Simulation summary

HSE06 ΔSCF on r2SCAN+rVV10 geometries run on α-Al₂O₃ (0001) (hydroxylated, bridging OH: 15.3 nm⁻²), C atom (in C8H11O2Si; bonded to H and 2 C; one of 5 alike) of the adsorbed product of the step O-H* + SiPh(OMe)3 → O-SiPh(OMe)2* + MeOH, coverage 0.73 per nm² (remark: not checked against measurements; the product may have lower forms) finished: core-level C 1s binding-energy shift (relative to C bonded to H and 2 C in gaseous SiPh(OMe)3, 1.39 and 1.40 Å from its heavy neighbours) = -0.71 eV
r2SCAN-D4/SMD//B3LYP-D4 run on Y-O bond breaking by HF₂⁻(aq) in Y₂O₃ modeled as an Y(OH)F(H₂O)-OY(OH)₂(H₂O) cluster, 3 further explicit waters, etchant at 1 mol/L, a path on which the metal first binds the new group (remark: this method missed its lab check; includes the metal's uptake of water; the metal may hold too few waters; forms with a further bridge, which can be much lower, were left out) finished: Gibbs free energy of association of the separated reactants into the reactant complex at 25 °C = -94.0 kJ mol⁻¹, relative Gibbs energy of TS1 (Y-F formation, 25 °C, separated reactants taken as zero) = -75.9 kJ mol⁻¹, relative free energy ΔG of IM1 at 25 °C (bond still intact, new ligand other than water at the metal centre, separated reactants taken as zero) = -121.2 kJ mol⁻¹, G_rel(TS2) at 25 °C (Y–F bond making, isolated reactants = 0) = -87.7 kJ mol⁻¹, Gibbs free energy change at 25 °C from the separated reactants to the second intermediate, with the bond intact and a new non-water ligand on the metal center = -133.3 kJ mol⁻¹, free energy of the product complex with respect to the isolated reactants at 25 °C = -103.5 kJ mol⁻¹
RPBE//rev-vdW-DF2 run on the reaction Al(CH3CH(CH2)CH3)(Cp)* → Al(CH3CH(CH2)CH3)* + (Cp)* on Al/Ir-terminated IrAl(110) (remark: this method puts whole depositions too far uphill) finished: energy change of the surface reaction, each species adsorbed on its own = -0.10 eV
RPBE on rescaled r2SCAN geometries (VASP) run on Ru in Fm-3m, P on Ru's site at the intrinsic stacking fault on (111), relative to its site in the bulk (remark: not checked against measurements; the reference site may not be converged) finished: relative energy of the site with local hexagonal stacking at a distance of 1.1 Å from the middle of the fault = 0.312 eV, E_site at d = 3.2 Å from the fault center (cubic layer) = 0.136 eV, E_site at d = 5.4 Å from the fault center (cubic layer) = -0.021 eV
r2SCAN on r2SCAN+rVV10 geometries run on normal-density amorphous SiO₂ generated by bond switching, one Ar atom, at one cell's bottleneck, in a ring of 8 Si and 8 O atoms, centred 2.03 Å from the nearest atom of the undisturbed glass, closest contact Ar to O 2.62 Å (remark: the same calculation in r2SCAN+rVV10 missed its lab check on average over such films; the glass is a bond-switching model) finished: bottleneck energy of the easiest permeation path through the glass, relative to the permeant in vacuum = 1.44 eV, Ea for diffusion (highest transition state on the easiest route through the glass vs. the most stable site) = 1.52 eV
B2GP-PLYP-D3(BJ)//ωB97X-D3(BJ) run on dissociative attachment process e + N₂O → O⁻ + N₂ in the gas phase, parent molecule: nitrous oxide (remark: not checked against measurements) finished: Eth (thermochemical, 0 K) = 0.33 eV
ωB97M-V/SMD//B3LYP-D4 with no outer waters run on aqueous species VOF₂(OH)(H₂O)⁻, distorted trigonal bipyramidal, doublet finished: lowest Wiberg index of any vanadium–fluorine bond = 0.50, maximum V–F Wiberg bond index = 0.51, Wiberg bond index between vanadium and the oxo oxygen = 1.85, vanadium–hydroxo Wiberg bond order (WBO) = 0.65, V–OH2 Wiberg bond index = 0.26
harmonic transition-state theory on r2SCAN+rVV10//rev-vdW-DF2 run on acac-release step BHOC(CH₃)(CHC(CH₃)(O))* ⟶ acac* + BH* at the Mo(111) surface, acac: acetylacetonate (remark: the same calculation in rev-vdW-DF2 missed its lab check on barriers; the barrier may be too low, as DFT didn't follow the whole path) finished: log10 k_fwd (s⁻¹) at 200 °C = 4.9, log10 k_fwd (s⁻¹) at 300 °C = 6.3, log10 k_fwd (s⁻¹) at 400 °C = 7.3, log10 of the reverse rate coefficient in s⁻¹ per surface site at 300 °C, for unit coverages of the reacting species = 2.8
RPBE ΔSCF on r2SCAN+rVV10 geometries run on bare, unpassivated (110) RuAl, surface Al atom (bonded to 6 Ru and 3 Al, and to Co of the adsorbate; level with the adsorbate-free surface's top heavy atom; one of 2 alike) beside intact adsorbed CoCp2, coverage 1.00 per nm² (remark: its lab check passed, but had no case like this; partly dissociated, with a bond stretched by over 18%; at best metastable, as a reacted form is lower) finished: Al 2p3/2 relative binding energy (substrate line set to zero) = 0.44 eV
rev-vdW-DF2 run on Cl in place of one Mo atom 1.7 Å below the Si-terminated hexagonal MoSi2(10-11) surface, Cl relaxes off the site (remark: this method missed its lab check on pure metals; a host atom moved far off its site; metastable, as a structure with a displaced host atom lies lower) finished: incorporation energy of Cl in place of Mo (Cl supplied by gaseous HCl minus ½ H₂, displaced atom going to crystalline Mo) = 1.69 eV
rev-vdW-DF2 run on PF adsorbed on Al/Ni-terminated NiAl(110) (remark: this method missed its lab check) finished: formation energy referenced to gas-phase HF, PH₃ and H₂ = -1.38 eV
HSE06-D3(BJ)//r2SCAN+rVV10 run on clean germanium (001) surface with a 2×1 reconstruction, reaction AsH2C(CH3)3(g) → AsHC(CH3)3* + H* (dissociative adsorption) at the two atoms of one dimer (bare Ge and bare Ge), 2.56 nm² cell (remark: r2SCAN+rVV10 missed its lab check on barriers) finished: activation energy from the adsorbed state = 0.81 eV, transition-state energy relative to the separated reactants = -0.68 eV, Ea,rev = 1.36 eV
PBEsol on r2SCAN geometries run on ruthenium monosilicide in Pm3̄m, cubic, antiphase boundary on (112), with a shift of 1/2[11-1], after sliding sideways from the ideal structure (remark: the same calculation in r2SCAN missed its lab check) finished: planar fault energy = 1006 mJ/m²
rev-vdW-DF2 run on reaction Hf(N(CH3)2)(NH3)* → Hf(N(CH3)2)* + NH3* on Hf/N-terminated HfN(100) (remark: the program warned about an electronic state) finished: hafnium-nitrogen distance in the activated complex (bond being broken) = 2.73 Å, imaginary frequency of the transition state (magnitude, rigid slab) = 157 1/cm, net QTAIM charge on the adsorbate in the transition state = 0.01 e, ΔE_ZPE‡ for the forward reaction = -0.01 eV
rev-vdW-DF2 run on clean Co(0001) single-crystal surface, ordered monolayer of the carboxylic acid C7H6O2 (R-COOH → RCOO* + ½ H2, R = phenyl), 3.81 molecules per nm², 2 per cell (remark: not checked against measurements; uncertain by about 0.2 μB) finished: coating-induced spin moment change of the ferromagnetic slab = -0.1 μB per molecule
r2SCAN run on polar orthorhombic (Pca2_1) Hf₀.₅Zr₀.₅O₂, Sn on 6.25% of cation sites, uncompensated O vacancies on 1.56% of O sites, stress-free, one quasi-random Hf15Zr15Sn2O63 cell, lowest unconstrained path found for polarization reversal in 32 formula units (remark: not checked against measurements; may be too low; the saddle is unconfirmed; a path that begins at a vacancy wasn't tried) finished: barrier height for polarization switching = 45.9 meV per formula unit
LAK on r2SCAN geometries run on amorphous In-Zn-O with In:Zn = 1:2, O atom (bonded to 2 In and 2 Zn; 3.22 Å from the defect) at interstitial H (charge -1; as a hydroxyl; nearest metals Zn at 2.5 Å, Zn at 2.5 Å, Zn at 2.7 Å, In at 2.9 Å and Zn at 3.1 Å) (remark: such values missed their lab check; a learned potential made the glass; it may ionize in a larger cell; metals trap two of the electrons, and in HSE06 such forms are almost never as stable as charge +1; includes a lasting rearrangement of the glass) finished: ¹⁷O quadrupole coupling C_Q (eQV_zz/h) = -2.11 MHz
PBEsol + Boltzmann transport with a constant relaxation time run on HfPtSi in Pnma, orthorhombic, r2SCAN structure, axes b < a < c (remark: the same calculation in r2SCAN missed its lab check on Hall coefficients for a constant mean free path; the mean Hall coefficient's sign depends on the scattering that is assumed) finished: weak-field ordinary Hall coefficient at 295 K with the magnetic field along the a axis = -121 ×10⁻¹⁰ m³/C, normal Hall coefficient at 295 K (low field along b, negative for n-type conduction) = 47.8 ×10⁻¹⁰ m³/C, ordinary weak-field Hall coefficient at 295 K with the field along the c axis (negative for electron-like carriers) = 13.5 ×10⁻¹⁰ m³/C, orientationally averaged weak-field ordinary Hall coefficient at 295 K = -19.9 ×10⁻¹⁰ m³/C
rev-vdW-DF2//r2SCAN+rVV10 run on clean (111) facet of Cu, reaction HfCp(NMe2)3 → C11H22HfN3* + H* (by C-H scission; HfCp(NMe2)3 = (cyclopentadienyl)tris(dimethylamido)hafnium) at a full inhibitor layer of HCOOH (bound by HCOOH → CHO2* + ½ H2; 6.7 per nm²), less one molecule per cell,, 1.48 nm² cell (remark: not checked against measurements) finished: transition-state energy relative to the separated reactants = -0.47 eV, activation barrier from the adsorbed state = 0.33 eV, shift of the transition-state energy by the inhibitor, inhibited less uninhibited surface, each at its best site = -0.12 eV, reaction energy to the adsorbed products, relative to the separated reactants = -0.97 eV
ωB97M-V//ωB97X-D3(BJ) run on gas-phase dissociative ionization e⁻ + SnMe2Cl2 → SnMe2Cl + Cl⁺ + 2 e⁻ (remark: not checked against measurements) finished: Eth (thermochemical, 0 K) = 17.04 eV
ωB97M-V/SMD//B3LYP-D4 run on first transition state for Al–O bond cleavage in Al(OH)F(H₂O)-OAl(OH)₂(H₂O) (Al₂O₃ cluster model) by H₃PO₄ in water, 3 further explicit waters, etchant at 1 mol/L, a path on which the metal first binds the new group; at this point: Al-O forms finished: WBI of the Al–O bond to the leaving group = 0.43, IAO charge on the central Al atom = 1.58 e, q_IAO(leaving O) = -0.89 e, forming-bond Al–O Wiberg index = 0.19
ωB97X-D3(BJ) run on reaction intermediate (MoO₂I₂ + SiCl₂ → MoO₂(SiCl₂I)I, insertion, gas phase), singlet, with both the old and the new bonds finished: d(Mo–I) for the bond broken by the reaction = 2.88 Å, Mo-I Mayer bond order (bond broken by the reaction) = 0.58, distance between the Mo and Si atoms that become bonded in the reaction = 2.49 Å, Mayer bond order of the Mo–Si bond formed in the reaction = 0.84, distance between the Si and I atoms that become bonded in the reaction = 2.48 Å, Mayer bond order of the Si–I bond formed in the reaction = 0.92
PBEsol run on Lu/Nb co-substituted Pca2₁ ZrO₂ (Lu on 6.25% of cation sites, Nb on 6.25% of cation sites), stress-free, one quasi-random Zr28Lu2Nb2O64 cell, uniform polarization reversal with the polar and spacer layers swapping roles (remark: not checked against measurements) finished: ΔE(reversed − initial), same dopant site occupancy = -1.0 meV per formula unit, spontaneous polarisation along c, taken as half the switched charge = 54.5 μC/cm²
r2SCAN-D4//PBE0-D3(BJ) run on gas-phase reaction GeMe3(OtBu) → GeMe3 + OtBu (remark: not checked against measurements) finished: bond dissociation energy at 298 K (as an enthalpy) = 365.6 kJ mol⁻¹
r2SCAN-D4//ωB97X-D3(BJ) run on intermediate of the gas-phase ligand exchange Cu(Me-amd) + Al(CH3)3 → Cu(CH3) + Al(Me-amd)(CH3)2, singlet, with both the old and the new bonds; Me-amd: N,N'-dimethylacetamidinate (remark: not checked against measurements) finished: relative enthalpy ΔH at 298 K (isolated reactants taken as zero) = -272.2 kJ mol⁻¹
r2SCAN + transition-state theory with a kT/h prefactor run on an O vacancy near the interface of HfO2/SiO2 on Si(001), 1.1 Å into the amorphous HfO2 from interface 2, the first interface of SiO2 with HfO2, total charge +1, reaction: H in the O vacancy → the vacancy + H on a nearby anion (remark: one path at one site in one model; not checked against measurements) finished: common logarithm of the forward rate coefficient in s⁻¹, with zero-point correction, at 125 °C = -27.3, common logarithm of the forward rate coefficient in s⁻¹, with zero-point correction, at 400 °C = -10.7
DD-PBE0 on HSE06 geometries run on aluminum nitride, (V_{Al} + V_{N}) complex, charge +1, spin 1/2, about C1 symmetry, nucleus: Al with 4 N at 1.87 to 1.90 Å, 1.87 Å from the atom with the most spin (remark: the isotropic part lacks core polarization) finished: ²⁷Al isotropic hyperfine coupling constant = -28.1 MHz, axial part b of the aluminum-27 hyperfine interaction (A∥ = A_iso + 2b) = 0.97 MHz
LAK run on Cl_O in the Ru(0001)/a-HfO₂/Ru(0001) stack, 1.9 Å from the electrode's outer plane at interface 1, at a site bonded to 3 Hf + 1 Ru, 10.5×10¹³ per cm² (remark: one site in one model; includes another atom's leaving its site; includes a wider rearrangement of the stack; far spins add noise; not checked against measurements) finished: formation energy with the electron reservoir at the electrode Fermi level and Cl₂ and O₂ molecules as the atomic reservoirs = 3.18 eV
PBEsol on HSE06 geometries run on amorphous La2O3 on amorphous HfO2, model's only O atom bonded to four Hf and one La in the amorphous HfO2 in a stack (remark: atoms' shifts narrowly missed their lab check; one small model of the interface; includes this model's interface dipole) finished: initial-state contribution to the O 1s binding-energy shift, measured from the mean line inside amorphous La₂O₃ = 1.46 eV
transition-state theory on rev-vdW-DF2//r2SCAN+rVV10 run on amorphous InGaZnO₄ with 6.9 OH/nm², reaction O-SiH2(NEt2)* + H2O → O-SiH2(OH)* + HNEt2 (co-reactant's ligand exchange; following O-H* + SiH2(NEt2)2 → O-SiH2(NEt2)* + HNEt2; the grafted Si is bonded to one O of the surface), 1.16 nm² cell (remark: r2SCAN+rVV10 missed its lab check on barriers; a lower path may exist; one patch of a glass that a learned potential made) finished: base-10 logarithm of the per-site rate (s⁻¹, per free site) of barrier crossing from the gas at 1 Torr and 100 °C = 0.7, base-10 logarithm of the per-site rate (s⁻¹, per free site) of barrier crossing from the gas at 1 Torr and 200 °C = 0.8, base-10 logarithm of the per-site rate (s⁻¹, per free site) of barrier crossing from the gas at 1 Torr and 300 °C = 0.8, base-10 logarithm of the per-site rate (s⁻¹, per free site) of barrier crossing from the gas at 1 Torr and 400 °C = 0.8, log10 of the rate coefficient in s⁻¹ for crossing the barrier out of the adsorbed state at 100 °C = 2.1, log10 of the rate coefficient in s⁻¹ for crossing the barrier out of the adsorbed state at 200 °C = 4.1
r2SCAN+rVV10 run on organosilicate glass (SiCOH) with one methyl group to each Si (modelled as Si22C22O33H66), one He atom, at one cell's lowest site, centred 2.59 Å from the nearest atom of the undisturbed glass, closest contact He to H 2.62 Å, at rest (remark: the glass is a bond-switching model) finished: helium partial charge from Bader analysis = -0.01 e, max. glass-atom displacement = 0.07 Å, strain energy E_strain of the host glass = 0.00 eV
HSE06-D3//r2SCAN+rVV10 run on ZnEt2 adsorbed on Si0.5Ge0.5(100)-(2×1), with one Cl on each dimer atom, coverage 0.82 per nm², intact (remark: not checked against measurements; one random arrangement of the alloy; at best metastable, as a reacted form is lower in r2SCAN+rVV10) finished: ΔE_ads (negative means binding) = -0.46 eV